{"compound": "tetragonal Ca2AgAl4Si3", "space_group": "P-4m2", "method": "r2SCAN meta-GGA", "interband ε2 (3 eV)": 19, "interband ε2 (5 eV)": 6.6}